{"formula": "Hf₃Ti₃NiSb₂", "sg": "P6̄2m", "xc": "DFT-r2SCAN", "hafnium 5d occupation number per atom": 3.2, "hafnium 5d band centre (filled states only, Fermi level at zero) [eV]": -2.17, "titanium 3d occupation number per atom": 3.0, "titanium 3d band centre (filled states only, Fermi level at zero) [eV]": -1.49, "nickel 3d occupation number per atom": 8.7, "nickel 3d band centre (filled states only, Fermi level at zero) [eV]": -2.96}
{"formula": "Ti2VAl3", "sg": "Cmmm", "xc": "DFT-r2SCAN", "titanium 3d occupation number per atom": 3.0, "titanium 3d band centre (filled states only, Fermi level at zero) [eV]": -1.51, "vanadium 3d occupation number per atom": 3.9, "vanadium 3d band centre (filled states only, Fermi level at zero) [eV]": -1.62, "aluminum 3p occupation number per atom": 2.4, "aluminum 3p band centre (filled states only, Fermi level at zero) [eV]": -3.22}
{"formula": "ScPdPt2", "sg": "P4/mmm", "xc": "DFT-r2SCAN", "scandium 3d occupation number per atom": 1.8, "scandium 3d band centre (filled states only, Fermi level at zero) [eV]": -2.89, "palladium 4d occupation number per atom": 9.3, "palladium 4d band centre (filled states only, Fermi level at zero) [eV]": -2.99, "platinum 5d occupation number per atom": 9.0, "platinum 5d band centre (filled states only, Fermi level at zero) [eV]": -3.15}
{"formula": "Sc₂NiPd", "sg": "P4/mmm", "xc": "DFT-r2SCAN", "scandium 3d occupation number per atom": 1.8, "scandium 3d band centre (filled states only, Fermi level at zero) [eV]": -2.33, "nickel 3d occupation number per atom": 8.9, "nickel 3d band centre (filled states only, Fermi level at zero) [eV]": -2.14, "palladium 4d occupation number per atom": 9.3, "palladium 4d band centre (filled states only, Fermi level at zero) [eV]": -3.70}